formula; symmetry; method; calculated Eg^dir [eV]
trigonal Eu3H12Ir2; P-3m1; hybrid DFT (HSE06); 1.89